At the r²SCAN level, Pt3Au2Cu [P-3m1] shows a formation energy of -0.05 eV per atom.
At the optB88-vdW level, HfZrCSi [Pmn2_1] (remark: doubtful: it includes the strain energy of another functional's geometry) shows a formation energy of -0.51 eV per atom.
At the LDA level, Mn3Ga2Al [Cmmm] (remark: doubtful: it includes the strain energy of another functional's geometry) shows a formation energy of -0.04 eV per atom.
At the PBEsol level, Ca2PdCuN2 [Pmmm] (remark: doubtful: it relaxed to a cell whose proportions differ from the given one's by over 8%) shows a formation energy of -0.61 eV per atom.
At the r²SCAN level, CsCu2BiCl6 [R-3] shows a formation energy of -1.16 eV per atom.
At the r2SCAN+D4 level, AgAsS [Pnma] (remark: doubtful: it includes the strain energy of another functional's geometry) shows a formation energy of -0.15 eV per atom.
At the PBEsol level, Ga3AlNAs3 [Pmm2] shows a formation energy of -0.21 eV per atom.
According to HSE06, WMo [Fd-3m] (remark: doubtful: it includes the strain energy of another functional's geometry) has a formation energy of 0.01 eV per atom.
At the r²SCAN level, Ba2MgSe3 [Immm] shows a formation energy of -1.93 eV per atom.
At the SCAN level, ZrTi3S8 [R-3m] (remark: doubtful: it includes the strain energy of another functional's geometry) shows a formation energy of -1.56 eV per atom.
According to PET-OMat-S (machine-learned potential), Ru2Si [P-62m] has a formation energy of -0.29 eV per atom.
At the LDA level, InAl2GaP2Sb2 [Pm] (remark: doubtful: it includes the strain energy of another functional's geometry) shows a formation energy of -0.24 eV per atom.